Computed values

We ran PBE+D3(BJ) on an ultrathin sheet of NbMo2ReS8 (#6) (1L) and found that its nearest-neighbor distance averaged over all atoms is 2.401 Å, its height difference Δz between the highest and lowest atoms is 3.207 Å, its lattice parameter a is 3.169 Å and its b is 10.97 Å. When a (010) slab of Ca2PdCd (thickness ≈ 8 Å, indices referred to the ordered cell, Sr substituted for the outermost Ca) is calculated with GGA-PBE, the nearest-neighbor distance averaged over all atoms is 2.884 Å, the height difference Δz between the highest and lowest atoms is 6.837 Å and the nearest-neighbour separation between a substitutional atom and the host film is 2.947 Å. We ran r2SCAN meta-GGA on the (110) surface of zinc-blende HgSe (F-43m) (6.5 Å film) and found that its nearest-neighbor distance averaged over all atoms is 2.627 Å, its film thickness measured between the outermost atomic centers is 4.718 Å and its shortest interatomic contact is 2.612 Å. When the (010) facet of RhPbBi (#46) (film thickness 6.7 Å) is calculated with GGA-PBEsol, the nearest-neighbor distance averaged over all atoms is 2.700 Å, the film thickness measured between the outermost atomic centers is 5.547 Å and the shortest interatomic contact is 2.651 Å. We ran GGA-PBE on the (11-20) facet of 2H-LiNbS2 (film thickness 5.1 Å) and found that its nearest-neighbor distance averaged over all atoms is 2.415 Å, its film thickness measured between the outermost atomic centers is 3.712 Å and its shortest interatomic contact is 2.335 Å. We ran GGA-PBE on a sheet of BiSbBr6 and found that its nearest-neighbor distance averaged over all atoms is 2.855 Å, its height difference Δz between the highest and lowest atoms is 3.334 Å, its lattice parameter a is 7.295 Å and its mean interatomic distance between bromine and its 2 nearest neighbouring atoms is 2.876 Å. When the (100) surface of TaNO (C2/m) (12.4 Å film) is calculated with GGA-PBEsol, the nearest-neighbor distance averaged over all atoms is 1.928 Å, the film thickness measured between the outermost atomic centers is 10.89 Å and the shortest interatomic contact is 1.884 Å. We ran GGA-PBEsol on the (100) surface of HfTi5N6 (C2/m) (4.5 Å film) and found that its nearest-neighbor distance averaged over all atoms is 2.050 Å, its film thickness measured between the outermost atomic centers is 2.996 Å and its shortest interatomic contact is 1.991 Å. We ran r2SCAN meta-GGA on the (10-10) facet of MoAl5 (#182) (film thickness 8.5 Å) and found that its nearest-neighbor distance averaged over all atoms is 2.659 Å, its film thickness measured between the outermost atomic centers is 7.029 Å and its shortest interatomic contact is 2.596 Å. When an ultrathin sheet of TiSn2Se6 (#12) (2-layer slab) is calculated with PBE+D3(BJ), the nearest-neighbor distance averaged over all atoms is 2.631 Å, the height difference Δz between the highest and lowest atoms is 9.354 Å and the average interlayer spacing is 5.989 Å. When the (100) facet of ordered Ge0.5Si0.5O2 (#31) (film thickness 5.6 Å) is calculated with GGA-PBEsol, the nearest-neighbor distance averaged over all atoms is 1.725 Å, the film thickness measured between the outermost atomic centers is 5.939 Å and the shortest interatomic contact is 1.680 Å. When the (001) facet of NiAsSe (#198) (film thickness 5.9 Å) is calculated with GGA-PBE, the nearest-neighbor distance averaged over all atoms is 2.367 Å, the film thickness measured between the outermost atomic centers is 4.424 Å and the shortest interatomic contact is 2.321 Å. We ran GGA-PBEsol on the (0001) surface of alpha-quartz SiO2 (P3221) (7.3 Å film) and found that its nearest-neighbor distance averaged over all atoms is 1.588 Å, its film thickness measured between the outermost atomic centers is 6.440 Å and its shortest interatomic contact is 1.524 Å. When an ultrathin sheet of PbSn3O4 (#38) (1L) is calculated with PBE+D3(BJ), the nearest-neighbor distance averaged over all atoms is 2.222 Å, the height difference Δz between the highest and lowest atoms is 2.435 Å, the lattice parameter a is 4.082 Å and the b is 7.284 Å. When the (100) facet of trirutile-type MgBi2O6 (film thickness 9.7 Å) is calculated with r2SCAN meta-GGA, the nearest-neighbor distance averaged over all atoms is 2.052 Å, the film thickness measured between the outermost atomic centers is 9.402 Å and the shortest interatomic contact is 1.977 Å. We ran PBE+D3(BJ) on an ultrathin sheet of NbSnS4 (#10) (2-layer slab) and found that its nearest-neighbor distance averaged over all atoms is 2.472 Å, its height difference Δz between the highest and lowest atoms is 8.617 Å and its average interlayer spacing is 5.652 Å. We ran GGA-PBE on a (001) film of CoSi (about 9 Å thick, with Pd for the outermost Co) and found that its nearest-neighbor distance averaged over all atoms is 2.333 Å, its height difference Δz between the highest and lowest atoms is 7.894 Å and its nearest-neighbour separation between a substitutional atom and the host film is 2.383 Å. When the (001) facet of PdNiGe (#129) (film thickness 18.6 Å) is calculated with GGA-PBEsol, the nearest-neighbor distance averaged over all atoms is 2.405 Å, the film thickness measured between the outermost atomic centers is 16.50 Å and the shortest interatomic contact is 2.351 Å. When the (111) surface of L12 La3In (Pm-3m) (11.7 Å film) is calculated with GGA-PBE, the nearest-neighbor distance averaged over all atoms is 3.428 Å, the film thickness measured between the outermost atomic centers is 8.756 Å and the shortest interatomic contact is 3.402 Å. When the (100) surface of In2AlN3 (Cmc21) (15.4 Å film) is calculated with GGA-PBE, the nearest-neighbor distance averaged over all atoms is 1.987 Å, the film thickness measured between the outermost atomic centers is 13.50 Å and the shortest interatomic contact is 1.889 Å. We ran DFT-LDA on the (11-20) facet of Ga2AlSb3 (#156) (film thickness 8.6 Å) and found that its nearest-neighbor distance averaged over all atoms is 2.622 Å, its film thickness measured between the outermost atomic centers is 7.133 Å and its shortest interatomic contact is 2.604 Å. We ran GGA-PBE on the (100) surface of PdPtSi2 (Pmn21) (7.2 Å film) and found that its nearest-neighbor distance averaged over all atoms is 2.395 Å, its film thickness measured between the outermost atomic centers is 5.312 Å and its shortest interatomic contact is 2.359 Å. We ran GGA-PBEsol on the (11-20) surface of Ga2AsSb (R3m) (10.4 Å film) and found that its nearest-neighbor distance averaged over all atoms is 2.510 Å, its film thickness measured between the outermost atomic centers is 9.231 Å and its shortest interatomic contact is 2.416 Å. When a sheet of TiCrS4 (P2/m) (2 layers) is calculated with rev-vdW-DF2, the nearest-neighbor distance averaged over all atoms is 2.355 Å, the height difference Δz between the highest and lowest atoms is 8.532 Å and the average interlayer spacing is 5.631 Å. When an ultrathin sheet of ZrCl (#166) (3-layer slab) is calculated with PBE+D3(BJ), the nearest-neighbor distance averaged over all atoms is 2.627 Å, the height difference Δz between the highest and lowest atoms is 23.59 Å and the average interlayer spacing is 8.862 Å. We ran GGA-PBEsol on the (11-20) facet of InGa2As3 (#156) (film thickness 4.1 Å) and found that its nearest-neighbor distance averaged over all atoms is 2.447 Å, its film thickness measured between the outermost atomic centers is 2.841 Å and its shortest interatomic contact is 2.411 Å. When the (100) facet of α-TiO (#12) (film thickness 7.9 Å) is calculated with GGA-PBEsol, the nearest-neighbor distance averaged over all atoms is 2.034 Å, the film thickness measured between the outermost atomic centers is 6.005 Å and the shortest interatomic contact is 2.005 Å. When the (11-20) facet of Li2GeWO6 (#148) (film thickness 7.6 Å) is calculated with GGA-PBE, the nearest-neighbor distance averaged over all atoms is 1.852 Å, the film thickness measured between the outermost atomic centers is 8.277 Å and the shortest interatomic contact is 1.736 Å. We ran GGA-PBE on the (10-10) facet of HfTa2C3 (#164) (film thickness 8.3 Å) and found that its nearest-neighbor distance averaged over all atoms is 2.093 Å, its film thickness measured between the outermost atomic centers is 7.080 Å and its shortest interatomic contact is 1.989 Å. When the (010) surface of PtNiSi2 (Pmc21) (17.3 Å film) is calculated with r2SCAN meta-GGA, the nearest-neighbor distance averaged over all atoms is 2.317 Å, the film thickness measured between the outermost atomic centers is 16.16 Å and the shortest interatomic contact is 2.265 Å. When an ultrathin sheet of h-GaTe (1L) is calculated with PBE+D3(BJ), the nearest-neighbor distance averaged over all atoms is 2.563 Å, the height difference Δz between the highest and lowest atoms is 5.013 Å and the lattice parameter a is 4.077 Å. When the (010) facet of NbMo (#65) (film thickness 13.8 Å) is calculated with GGA-PBE, the nearest-neighbor distance averaged over all atoms is 2.746 Å, the film thickness measured between the outermost atomic centers is 11.51 Å and the shortest interatomic contact is 2.684 Å.